compound	symmetry	system	method	remark	result
Au5Zn2Ga2 intermetallic	C2/m	(001) slab, 10.5 Å film	PBEsol	-	mean distance to the nearest neighbour 2.567 Å; distance between the film's outermost nuclei 8.415 Å; shortest distance between two atoms 2.528 Å
Ruddlesden–Popper Sr3Ti2O7	I4/mmm	Bi_Sr defect (12-fold site), 1 in 6	mTASK	doubtful: the moment doesn't fit the electron count, so bands are partly filled on this k-mesh	net spin moment of the cell 0.750 μB; largest spin moment on one atom 0.194 μB
magnesium yttrium sulfide (MgY8S4)	C2/m	-	LDA	-	density of states within about 0.4 eV of the Fermi level 0.792 states/eV per atom
NiTaO4	I41md	(110) surface, 9.3 Å film	N12-SX	-	ionization potential 8.75 eV
RhCo intermetallic	P4/mmm	(101) slab, 10.5 Å film	HSE06	-	calculated band gap 0.00 eV
TaNbMoCr intermetallic	F-43m	-	MS-PBEl	-	density of states within about 0.4 eV of the Fermi level 0.904 states/eV per atom
Mn2CrGeN	I4/mcm	(100) slab, 5.2 Å film	r2SCAN	-	magnetic moment 1.57 μB/atom
ordered In0.625Ga0.375Te0.125Se0.875	Pm	neutral Ga_Se defect (site 4 of 7), 32-atom cell, from the pure elements	LDA	doubtful: it includes the strain energy of another functional's geometry	formation energy 2.72 eV
Mg3Zr4 intermetallic	P63/m	(0001) slab, 7.5 Å film	HSE06	-	density of states within about 0.2 eV of the Fermi level 0.790 states/eV per atom
Sr4Mg5La intermetallic	P4/mmm	(110) slab, 8.6 Å film	PBEsol	-	work function 2.90 eV
Al5NP4	I-4	neutral Va_Al defect (next to 4 P), 30-atom cell	PBEsol	-	net spin moment of the cell 3 μB; largest spin moment on one atom 0.247 μB
ScTaCr4 intermetallic	F-43m	Ti_Sc defect, 1 in 4	mBEEF	-	density of states within about 0.4 eV of the Fermi level 0.626 states/eV per atom
Sn2Ge4Te3S3	Pm	-	r2SCAN	doubtful: it includes the strain energy of another functional's geometry	energy of mixing from SnGe2Te3 and SnGe2S3 in the P21/m structure 18.53 meV/atom
Li2CuO2 (lithium cuprate)	C2/m	Ni_Li defect, 1 in 12	r2SCAN	-	lattice constant a 6.371 Å; lattice constant b 2.836 Å; lattice constant c 5.280 Å; mean distance from the doped site to its 4 nearest neighbours 2.002 Å; change in volume per atom 1.818 %
Y2MnAsO8	I-4m2	(100) slab, 3.5 Å film	HISS	-	ionization potential 8.20 eV
Cd3ZnS3Te	P1	neutral Zn vacancy (next to 4 S), 32-atom cell, from the pure elements	r2SCAN	-	formation energy 3.89 eV